Computed values

[DD-PBE0 on HSE06 geometries] baddeleyite (ZrO2), complex of H at an interstitial site and Cl at the O position (H(i)–Cl(O)), charge -1, spin 1/2, on the O site with 3 Zr at a mean 2.09 Å, about C1 symmetry, nucleus: Zr with 7 O at 2.05 to 2.28 Å, 3.17 Å from the atom with the most spin: ∫(ρ↑ − ρ↓) dV over the atom's Voronoi cell = 0.121 electrons
[r2SCAN on HSE06 geometries] beta-Si3N4, vanadium at the Si position, charge -1, spin 1, about Cs symmetry, nucleus: V with 4 N at 1.88 to 1.94 Å, part of the defect and with the most spin (remark: transition-metal guests' couplings missed their lab check; the orbital term is left out, and may be large): isotropic part of the ⁵¹V A tensor = -56.8 MHz, A_dip(⁵¹V) (A_∥ = A_iso + 2A_dip) = -16.8 MHz
[DD-PBE0 on HSE06 geometries] 4H-SiC [P6_3mc, no. 186], complex of H at an interstitial site and Be at the Si position (H(i)–Be(Si)), 4H polytype, charge 0, spin 1/2, on the quasi-cubic site of Si, about C1 symmetry, nucleus: Si with 4 C at 1.87 to 1.92 Å, 1.87 Å from the atom with the most spin: ∫(ρ↑ − ρ↓) dV over the atom's Voronoi cell = 0.004 electrons
[harmonic transition-state theory on r2SCAN+rVV10//rev-vdW-DF2] decomposition of surface-bound MoOCl3 to surface-bound MoOCl2 and Cl on Mo(110) with 7.1 coadsorbed CH3 per nm², 1.12 nm² cell (remark: the same calculation in rev-vdW-DF2 missed its lab check on clean surfaces' barriers; the barrier may be too high, as the path starts above the reactants' lowest state; the saddle has no imaginary mode on a rigid slab; the layer rearranges into a higher form than its reference, and a lower one may exist; an earlier saddle may be higher; may be too fast, as any rise to the separated fragments isn't counted): log10 of the unblocked reaction probability per gas-surface encounter at 300 °C (no blocking by the layer) = 0.0
[HSE06 ΔSCF on r2SCAN+rVV10 geometries] (2×1)-reconstructed Si(100) surface with each dimer atom capped by one F, surface Si atom (bonded to 3 Si, and to N of the adsorbate; 1.4 Å below the adsorbate-free surface's top heavy atom) beside reacted Ta(NMe2)5 (split into C8H24FN4Ta (with F from the slab, with no bond to the surface) and C2H6N (on Si)), coverage 0.85 per nm² (remark: its lab check passed, but had no case like this; other products may be lower; less sure, as electrons probably drifted into a level that the hole pulls down): Si 2p3/2 BE (vs. E_vac of the adsorbate-free surface, one-point calibration to experiment) = 106.35 eV, XPS chemical shift of Si 2p3/2 from the substrate component = 0.63 eV
[PBE0-D3(BJ)//ωB97X-D3(BJ)] gas-phase protonolysis of the In–Cp bond in CpIn by CH3SH, giving In(CH3S) + CpH: heat of reaction ΔH at 298 K = 46.5 kJ/mol
[DFT-HSE06] Si dangling bond (backed by three C) with added OH near the interface of nitrided SiO2 on the polar faces of 4H-SiC, 0.7 Å into the 4H-SiC from interface 1, the Si face, (0001), of 4H-SiC against nitrided SiO2 (remark: one site in one model; the site was built around H, so may be tight; a lower structure may be missing; its depth differs with its charge; not checked against measurements): binding energy (positive if bound) relative to a free OH radical, charge 0 before and after = 5.33 eV, binding energy (positive if bound) relative to a free OH radical (Fermi level at the VBM of 4H-SiC) = 3.79 eV, binding energy (positive if bound) relative to a free OH radical (Fermi level at mid-gap of 4H-SiC) = 5.33 eV, binding energy (positive if bound) relative to a free OH radical (Fermi level at the CBM of 4H-SiC) = 5.03 eV
[HSE06 on r2SCAN geometries] amorphous In-Ga-Zn oxide (In:Ga:Zn = 1:4:1), O atom (bonded to 1 In, 2 Ga and 1 Zn; 3.99 Å from the defect) at an O vacancy (charge 0; the missing O was bonded to 3 In and 1 Ga; nearest metals Ga at 1.6 Å, In at 1.8 Å, In at 2.6 Å, In at 2.7 Å and Ga at 3.2 Å) (remark: such values missed their lab check; a learned potential made the glass): C_Q(¹⁷O) = 2.65 MHz
[r2SCAN+rVV10//rev-vdW-DF2] the reaction AlH(CH3)2* + CuI* → AlH(CH3)2I* + Cu* on Al/Cu-terminated η2-CuAl(001) (axes b < c < a) (remark: the same calculation in rev-vdW-DF2 missed its lab check): reaction barrier referenced to the separately adsorbed reactants = 1.37 eV
[HSE06 on r2SCAN+rVV10 geometries] polar orthorhombic HfO2 (space group Pca2_1) with 3.12% of the cations replaced by Sr and 3.12% by Mo, stress-free, one quasi-random Hf30SrMoO64 cell, uniform polarization reversal through the tetragonal structure (remark: not checked against measurements): polarization reversal barrier = 45.8 meV per formula unit
[r2SCAN+rVV10 on rescaled r2SCAN geometries] ZrSi2 [Cmcm, no. 63], He bound to the Si vacancy, the lowest of the inequivalent Si sites, He next to 4 Zr and 6 Si (remark: not checked against measurements): ZPE-uncorrected E_bind(He_i–vacancy) with attraction taken as positive = 1.81 eV, energy released when the vacancy captures an interstitial He atom (positive if exothermic, with r²SCAN zero-point correction) = 1.87 eV
[r2SCAN+rVV10//rev-vdW-DF2] CCHCHCHCHCC on Al/Cu-terminated θ-CuAl2(101) (remark: the same calculation in rev-vdW-DF2 missed its lab check): ΔE_f [CH4(g)/H2(g) reference] = 11.22 eV